Formula, Space group, Method, Shear modulus [GPa], Young's modulus [GPa]
Ca4FeO5 (calcium iron oxide), "C2/m, No. 12", r²SCAN+U, 77, 192
ScC, Immm, DFT-PBEsol, 70, 179